DFT-r2SCAN run on amorphous In-Ga-Zn oxide (In:Ga:Zn = 3:1:1), O atom (bonded to 2 In and 1 Zn; 3.60 Å from the defect) at an O vacancy holding one H (charge -1; as H on metal; the missing O was bonded to 2 In, 1 Ga and 1 Zn; nearest metals Zn at 2.0 Å, Ga at 2.1 Å, In at 2.3 Å, In at 2.5 Å and In at 3.2 Å) (remark: not checked against measurements; a learned potential made the glass; it may ionize in a larger cell; metals trap two of the electrons, and in HSE06 such forms are almost never as stable as charge +1; without the cell's charged background, about 0.2 eV higher per unit of positive charge; with the core hole its sign may differ) finished: initial-state O 1s binding-energy shift (relative to its element's mean in the defect-free film) = -0.71 eV, initial-state O 1s binding-energy shift (relative to the same atom without the defect) = -0.12 eV
DFT-r2SCAN run on a-InZnO (In:Zn = 1:5), O atom (bonded to 1 In and 3 Zn; 2.44 Å from the defect) at an O vacancy with one H 2.2 Å away (charge -1; as H on metal; the missing O was bonded to 4 Zn; the metals nearest to the vacant site are Zn at 1.6 Å, Zn at 1.6 Å, Zn at 1.9 Å, Zn at 2.3 Å and Zn at 3.4 Å) (remark: not checked against measurements; a learned potential made the glass; it may ionize in a larger cell; metals trap two of the electrons, and in HSE06 such forms are almost never as stable as charge +1; without the cell's charged background, about 0.2 eV higher per unit of positive charge; with the core hole its sign may differ) finished: initial-state O 1s binding-energy shift (relative to its element's mean in the defect-free film) = -0.35 eV, initial-state O 1s binding-energy shift (relative to the same atom without the defect) = -0.18 eV
DFT-r2SCAN run on a-InGaZnO (In:Ga:Zn = 5:1:6), O atom (bonded to 2 In and 2 Zn; 3.69 Å from the defect) at an O vacancy with one H 2.5 Å away (charge -1; as H on metal; the missing O was bonded to 3 In; the metals nearest to the vacant site are In at 1.9 Å, In at 2.2 Å, In at 2.4 Å, In at 2.5 Å and Ga at 3.6 Å) (remark: not checked against measurements; a learned potential made the glass; it may ionize in a larger cell; metals trap two of the electrons, and in HSE06 such forms are almost never as stable as charge +1; includes a lasting rearrangement of the glass; without the cell's charged background, about 0.2 eV higher per unit of positive charge; with the core hole its sign may differ) finished: initial-state O 1s binding-energy shift (relative to its element's mean in the defect-free film) = -0.21 eV, initial-state O 1s binding-energy shift (relative to the same atom without the defect) = -0.01 eV
DFT-r2SCAN run on a-GaZnO (Ga:Zn = 5:1), O atom (of a hydroxyl; neighbours Ga at 1.90 Å (which has 4 O), Ga at 1.91 Å (4 O); H at 0.973 Å; 0.97 Å from the defect) at an O vacancy holding two H (charge +2; as one H on metal and a hydroxyl; the missing O was bonded to 2 Ga and 1 Zn; nearest metals Ga at 1.8 Å, Ga at 2.1 Å, Zn at 2.5 Å, Ga at 2.9 Å and Ga at 3.1 Å) (remark: not checked against measurements; a learned potential made the glass; without the cell's charged background, about 0.2 eV higher per unit of positive charge; with the core hole its sign may differ) finished: initial-state O 1s binding-energy shift (relative to its element's mean in the defect-free film) = 1.37 eV, initial-state O 1s binding-energy shift (relative to the same atom without the defect) = 1.38 eV
DFT-r2SCAN run on a-GaZnO (Ga:Zn = 1:2), O atom (bonded to 1 Ga and 2 Zn; 2.79 Å from the defect) at an O vacancy (charge +2; the missing O was bonded to 1 Ga and 3 Zn; nearest metals Zn at 2.1 Å, Ga at 2.3 Å, Zn at 2.5 Å, Zn at 2.7 Å and Zn at 2.9 Å) (remark: not checked against measurements; a learned potential made the glass; includes a lasting rearrangement of the glass; without the cell's charged background, about 0.2 eV higher per unit of positive charge; with the core hole its sign may differ) finished: initial-state O 1s binding-energy shift (relative to its element's mean in the defect-free film) = 0.42 eV, initial-state O 1s binding-energy shift (relative to the same atom without the defect) = 0.34 eV
DFT-r2SCAN run on a-InZnO (In:Zn = 2:1), O atom (bonded to 2 In and 1 Zn; to 3 In and 1 Zn without the defect; 1.93 Å from the defect) at an O vacancy (charge +2; the missing O was bonded to 4 In and 1 Zn; nearest metals In at 2.3 Å, In at 2.3 Å, Zn at 2.4 Å, In at 2.4 Å and In at 2.5 Å) (remark: not checked against measurements; a learned potential made the glass; without the cell's charged background, about 0.2 eV higher per unit of positive charge; with the core hole its sign may differ) finished: initial-state O 1s binding-energy shift (relative to its element's mean in the defect-free film) = 0.08 eV, initial-state O 1s binding-energy shift (relative to the same atom without the defect) = 0.20 eV
DFT-r2SCAN run on a-InGaO (In:Ga = 1:5), O atom (bonded to 1 In and 2 Ga; 2.86 Å from the defect) at an O vacancy (charge 0; the missing O was bonded to 4 Ga; nearest metals Ga at 1.5 Å, Ga at 2.0 Å, Ga at 2.3 Å, Ga at 2.4 Å and Ga at 3.3 Å) (remark: not checked against measurements; a learned potential made the glass; with the core hole its sign may differ) finished: initial-state O 1s binding-energy shift (relative to its element's mean in the defect-free film) = 0.28 eV, initial-state O 1s binding-energy shift (relative to the same atom without the defect) = -0.05 eV
DFT-r2SCAN run on a-InGaZnO (In:Ga:Zn = 1:4:1), O atom (bonded to 3 Ga; 2.62 Å from the defect) at an O vacancy (charge +2; the missing O was bonded to 1 In and 2 Ga; nearest metals In at 1.8 Å, Ga at 2.2 Å, Ga at 2.5 Å, In at 3.2 Å and Ga at 3.5 Å) (remark: not checked against measurements; a learned potential made the glass; includes a lasting rearrangement of the glass; without the cell's charged background, about 0.2 eV higher per unit of positive charge; with the core hole its sign may differ) finished: initial-state O 1s binding-energy shift (relative to its element's mean in the defect-free film) = 0.02 eV, initial-state O 1s binding-energy shift (relative to the same atom without the defect) = 0.34 eV
DFT-r2SCAN run on a-InZnO (In:Zn = 5:1), O atom (bonded to 3 In; 3.28 Å from the defect) at an O vacancy (charge +2; the missing O was bonded to 3 In and 1 Zn; nearest metals In at 2.2 Å, In at 2.3 Å, Zn at 2.7 Å, In at 2.7 Å and In at 3.4 Å) (remark: not checked against measurements; a learned potential made the glass; without the cell's charged background, about 0.2 eV higher per unit of positive charge; with the core hole its sign may differ) finished: initial-state O 1s binding-energy shift (relative to its element's mean in the defect-free film) = -0.19 eV, initial-state O 1s binding-energy shift (relative to the same atom without the defect) = 0.04 eV
DFT-r2SCAN run on a-GaZnO (Ga:Zn = 1:1), O atom (bonded to 2 Ga and 1 Zn; 2.04 Å from the defect) at an O vacancy (charge +2; the missing O was bonded to 2 Ga and 1 Zn; nearest metals Ga at 2.0 Å, Ga at 2.1 Å, Zn at 2.1 Å, Ga at 2.2 Å and Ga at 3.2 Å) (remark: not checked against measurements; a learned potential made the glass; includes a lasting rearrangement of the glass; without the cell's charged background, about 0.2 eV higher per unit of positive charge; with the core hole its sign may differ) finished: initial-state O 1s binding-energy shift (relative to its element's mean in the defect-free film) = 0.42 eV, initial-state O 1s binding-energy shift (relative to the same atom without the defect) = 0.74 eV
DFT-r2SCAN run on amorphous In-Ga oxide (In:Ga = 1:1), O atom (neighbours Ga at 1.88 Å (which has 4 O), Ga at 1.95 Å (5 O), In at 2.09 Å (5 O)), defect-free, quenched sample 5 (remark: not checked against measurements; a learned potential made the glass) finished: initial-state O 1s binding-energy shift (relative to its element's mean in the defect-free film) = 0.48 eV
DFT-r2SCAN run on amorphous In-Zn oxide (In:Zn = 1:2), O atom (bonded to 3 In and 1 Zn; to 2 In and 2 Zn without the defect; 3.05 Å from the defect) at an O vacancy holding one H (charge -1; as H on metal; the missing O was bonded to 4 Zn; nearest metals Zn at 1.6 Å, Zn at 1.6 Å, Zn at 1.8 Å, Zn at 2.1 Å and Zn at 3.3 Å) (remark: not checked against measurements; a learned potential made the glass; it may ionize in a larger cell; metals trap two of the electrons, and in HSE06 such forms are almost never as stable as charge +1; without the cell's charged background, about 0.2 eV higher per unit of positive charge; with the core hole its sign may differ) finished: initial-state O 1s binding-energy shift (relative to its element's mean in the defect-free film) = -0.16 eV, initial-state O 1s binding-energy shift (relative to the same atom without the defect) = -0.20 eV
DFT-r2SCAN run on a-InGaZnO (In:Ga:Zn = 3:2:1), O atom (bonded to 3 In and 1 Ga; 2.60 Å from the defect) at interstitial H (charge -1; as H on metal; nearest metals In at 1.8 Å, In at 1.9 Å, In at 2.7 Å, In at 3.0 Å and Zn at 3.2 Å) (remark: not checked against measurements; a learned potential made the glass; usually not the lowest form at this charge; without the cell's charged background, about 0.2 eV higher per unit of positive charge; with the core hole its sign may differ) finished: initial-state O 1s binding-energy shift (relative to its element's mean in the defect-free film) = 0.15 eV, initial-state O 1s binding-energy shift (relative to the same atom without the defect) = -0.21 eV
DFT-r2SCAN run on amorphous In-Ga-Zn oxide (In:Ga:Zn = 1:2:1), O atom (neighbours Ga at 1.82 Å (which has 4 O), Ga at 1.86 Å (4 O), In at 2.18 Å (5 O)), defect-free, quenched sample 5 (remark: not checked against measurements; a learned potential made the glass) finished: initial-state O 1s binding-energy shift (relative to its element's mean in the defect-free film) = 0.48 eV
DFT-r2SCAN run on a-InGaZnO (In:Ga:Zn = 1:1:4), O atom (bonded to 1 In, 1 Ga and 1 Zn; 2.92 Å from the defect) at an O vacancy holding two H (charge 0; as two H on metals; the missing O was bonded to 1 In, 1 Ga and 2 Zn; nearest metals Ga at 1.8 Å, Zn at 2.1 Å, In at 2.4 Å, Zn at 2.6 Å and Ga at 3.3 Å) (remark: not checked against measurements; a learned potential made the glass; with the core hole its sign may differ) finished: initial-state O 1s binding-energy shift (relative to its element's mean in the defect-free film) = -0.26 eV, initial-state O 1s binding-energy shift (relative to the same atom without the defect) = -0.01 eV
DFT-r2SCAN run on a-InGaZnO (In:Ga:Zn = 2:1:1), O atom (bonded to 3 In and 1 Zn; 4.00 Å from the defect) at an O vacancy (charge 0; the missing O was bonded to 1 In and 2 Ga; nearest metals In at 1.6 Å, Ga at 1.7 Å, Ga at 2.2 Å, Zn at 3.4 Å and Zn at 3.5 Å) (remark: not checked against measurements; a learned potential made the glass; with the core hole its sign may differ) finished: initial-state O 1s binding-energy shift (relative to its element's mean in the defect-free film) = 0.23 eV, initial-state O 1s binding-energy shift (relative to the same atom without the defect) = 0.08 eV
DFT-r2SCAN run on a-InZnO (In:Zn = 1:1), O atom (bonded to 2 In and 2 Zn; 2.59 Å from the defect) at interstitial H (charge -1; as H on metal; nearest metals Zn at 1.7 Å, Zn at 1.7 Å, Zn at 2.1 Å, In at 3.4 Å and Zn at 3.5 Å) (remark: not checked against measurements; a learned potential made the glass; usually not the lowest form at this charge; includes a lasting rearrangement of the glass; without the cell's charged background, about 0.2 eV higher per unit of positive charge; with the core hole its sign may differ) finished: initial-state O 1s binding-energy shift (relative to its element's mean in the defect-free film) = -0.01 eV, initial-state O 1s binding-energy shift (relative to the same atom without the defect) = 0.01 eV
DFT-r2SCAN run on a-InGaZnO (In:Ga:Zn = 2:3:1), O atom (bonded to 1 In, 2 Ga and 1 Zn; 2.48 Å from the defect) at an O vacancy holding two H (charge 0; as two H on metals; the missing O was bonded to 2 In and 1 Ga; nearest metals Ga at 1.8 Å, In at 2.1 Å, In at 2.5 Å, Ga at 3.0 Å and Zn at 3.0 Å) (remark: not checked against measurements; a learned potential made the glass; with the core hole its sign may differ) finished: initial-state O 1s binding-energy shift (relative to its element's mean in the defect-free film) = 0.62 eV, initial-state O 1s binding-energy shift (relative to the same atom without the defect) = -0.43 eV
DFT-r2SCAN run on InGaZnO₄ with an amorphous structure, O atom (bonded to 1 In, 1 Ga and 2 Zn; 2.76 Å from the defect) at an O vacancy with one H 2.3 Å away (charge -1; as H on metal; the missing O was bonded to 3 In and 1 Ga; the metals nearest to the vacant site are In at 1.9 Å, In at 1.9 Å, Ga at 2.1 Å, In at 2.6 Å and Ga at 3.6 Å) (remark: not checked against measurements; a learned potential made the glass; it may ionize in a larger cell; metals trap two of the electrons, and in HSE06 such forms are almost never as stable as charge +1; without the cell's charged background, about 0.2 eV higher per unit of positive charge; with the core hole its sign may differ) finished: initial-state O 1s binding-energy shift (relative to its element's mean in the defect-free film) = 0.10 eV, initial-state O 1s binding-energy shift (relative to the same atom without the defect) = 0.09 eV
DFT-r2SCAN run on amorphous In2O3, O atom (bonded to 4 In; 2.84 Å from the defect) at two interstitial H from a split H2 (charge 0; as one H on metal and a hydroxyl; the metals nearest to either H are In at 1.7 Å, In at 2.7 Å, In at 2.8 Å, In at 2.9 Å and In at 3.2 Å) (remark: not checked against measurements; a learned potential made the glass; includes a lasting rearrangement of the glass; with the core hole its sign may differ) finished: initial-state O 1s binding-energy shift (relative to its element's mean in the defect-free film) = 0.65 eV, initial-state O 1s binding-energy shift (relative to the same atom without the defect) = 0.14 eV
DFT-r2SCAN run on a-InGaZnO (In:Ga:Zn = 4:1:1), O atom (bonded to 3 In; 3.49 Å from the defect) at interstitial H (charge +1; as a hydroxyl; nearest metals In at 2.6 Å, In at 2.7 Å, In at 2.7 Å, In at 3.0 Å and In at 3.1 Å) (remark: not checked against measurements; a learned potential made the glass; without the cell's charged background, about 0.2 eV higher per unit of positive charge; with the core hole its sign may differ) finished: initial-state O 1s binding-energy shift (relative to its element's mean in the defect-free film) = 0.10 eV, initial-state O 1s binding-energy shift (relative to the same atom without the defect) = 0.01 eV
DFT-r2SCAN run on a-InGaO (In:Ga = 3:1), O atom (bonded to 3 In; 2.96 Å from the defect) at an O vacancy with one H 3.6 Å away (charge -1; as H on metal; the missing O was bonded to 3 In and 1 Ga; the metals nearest to the vacant site are Ga at 1.3 Å, In at 1.7 Å, In at 2.6 Å, In at 2.6 Å and In at 3.7 Å) (remark: not checked against measurements; a learned potential made the glass; metals trap two of the electrons, and in HSE06 such forms are almost never as stable as charge +1; without the cell's charged background, about 0.2 eV higher per unit of positive charge; with the core hole its sign may differ) finished: initial-state O 1s binding-energy shift (relative to its element's mean in the defect-free film) = -0.01 eV, initial-state O 1s binding-energy shift (relative to the same atom without the defect) = -0.08 eV
DFT-r2SCAN run on amorphous Ga-Zn oxide (Ga:Zn = 2:1), O atom (bonded to 3 Ga and 1 Zn; to 2 Ga and 1 Zn without the defect; 3.05 Å from the defect) at an O vacancy (charge 0; the missing O was bonded to 2 Ga and 1 Zn; nearest metals Ga at 1.4 Å, Zn at 1.7 Å, Ga at 1.8 Å, Zn at 3.3 Å and Ga at 3.5 Å) (remark: not checked against measurements; a learned potential made the glass; with the core hole its sign may differ) finished: initial-state O 1s binding-energy shift (relative to its element's mean in the defect-free film) = -0.14 eV, initial-state O 1s binding-energy shift (relative to the same atom without the defect) = 0.00 eV
DFT-r2SCAN run on a-InGaO (In:Ga = 2:1), O atom (bonded to 3 In and 1 Ga; 3.42 Å from the defect) at an O vacancy holding one H (charge +1; as H on metal; the missing O was bonded to 4 In; nearest metals In at 2.1 Å, In at 2.1 Å, In at 2.4 Å, In at 2.5 Å and Ga at 3.4 Å) (remark: not checked against measurements; a learned potential made the glass; without the cell's charged background, about 0.2 eV higher per unit of positive charge; with the core hole its sign may differ) finished: initial-state O 1s binding-energy shift (relative to its element's mean in the defect-free film) = 0.09 eV, initial-state O 1s binding-energy shift (relative to the same atom without the defect) = 0.05 eV
DFT-r2SCAN run on Ga₂O₃ with an amorphous structure, O atom (of a hydroxyl; neighbours Ga at 1.91 Å (which has 5 O), Ga at 1.98 Å (6 O); H at 0.968 Å; 0.97 Å from the defect) at interstitial H (charge -1; as a hydroxyl; nearest metals Ga at 2.4 Å, Ga at 2.6 Å, Ga at 2.8 Å, Ga at 2.8 Å and Ga at 2.9 Å) (remark: not checked against measurements; a learned potential made the glass; metals trap two of the electrons; without the cell's charged background, about 0.2 eV higher per unit of positive charge; with the core hole its sign may differ) finished: initial-state O 1s binding-energy shift (relative to its element's mean in the defect-free film) = 0.54 eV, initial-state O 1s binding-energy shift (relative to the same atom without the defect) = 0.87 eV
DFT-r2SCAN run on a-InGaZnO (In:Ga:Zn = 2:1:3), O atom (bonded to 2 In and 2 Zn; 3.47 Å from the defect) at interstitial H (charge +1; as a hydroxyl; nearest metals Zn at 2.4 Å, Zn at 2.5 Å, Zn at 2.6 Å, Ga at 2.9 Å and Zn at 3.2 Å) (remark: not checked against measurements; a learned potential made the glass; includes a lasting rearrangement of the glass; without the cell's charged background, about 0.2 eV higher per unit of positive charge; with the core hole its sign may differ) finished: initial-state O 1s binding-energy shift (relative to its element's mean in the defect-free film) = 0.06 eV, initial-state O 1s binding-energy shift (relative to the same atom without the defect) = -0.04 eV
DFT-r2SCAN run on amorphous In-Ga oxide (In:Ga = 1:2), O atom (bonded to 1 In and 3 Ga; to 1 In and 2 Ga without the defect; 3.81 Å from the defect) at an O vacancy holding one H (charge +1; as H on metal; the missing O was bonded to 1 In and 2 Ga; nearest metals Ga at 1.9 Å, In at 2.2 Å, Ga at 2.3 Å, Ga at 3.1 Å and Ga at 3.7 Å) (remark: not checked against measurements; a learned potential made the glass; without the cell's charged background, about 0.2 eV higher per unit of positive charge; with the core hole its sign may differ) finished: initial-state O 1s binding-energy shift (relative to its element's mean in the defect-free film) = 0.42 eV, initial-state O 1s binding-energy shift (relative to the same atom without the defect) = 0.36 eV
DFT-r2SCAN run on amorphous In-Ga-Zn oxide (In:Ga:Zn = 2:1:2), O atom (bonded to 1 Ga and 2 Zn; to 1 Ga and 3 Zn without the defect; 2.51 Å from the defect) at an O vacancy (charge +2; the missing O was bonded to 1 In, 1 Ga and 1 Zn; nearest metals Zn at 2.7 Å, Zn at 2.7 Å, Ga at 2.8 Å, In at 3.1 Å and Ga at 3.6 Å) (remark: not checked against measurements; a learned potential made the glass; includes a lasting rearrangement of the glass; without the cell's charged background, about 0.2 eV higher per unit of positive charge; with the core hole its sign may differ) finished: initial-state O 1s binding-energy shift (relative to its element's mean in the defect-free film) = 0.02 eV, initial-state O 1s binding-energy shift (relative to the same atom without the defect) = -0.46 eV